Simulation summary

Compound, Case, Functional, Remark, Total energy minus that of 4 perovskite BaTiO3 + 1 rock-salt BaO [meV per formula unit]
Ruddlesden–Popper (RP) compound Ba5Ti4O13, stress-free, DFT (PBEsol), not checked against measurements, -396.6